| formula | space group | system | functional | density of states within about 0.4 eV of the Fermi level [states/eV per atom] |
|---|---|---|---|---|
| In₂Ga₄P₃Sb₃ | No. 25 | neutral vacant antimony site (Va_Sb) (site 2 of 2), 24 atoms/cell | PBE+D4 | 0.188 |